Q: What does DFT (r2SCAN) give for O6WZn3 (space group Pbca)?
A: The energy of formation is -1.89 eV per atom.

Task: estimate the the RPA on formation and cohesion (on r²SCAN's orbitals) result for Ni6GeSi (space group P4/mmm).
Answer: formation energy by the RPA -0.30 eV per atom and cohesive energy by the RPA 4.54 eV per atom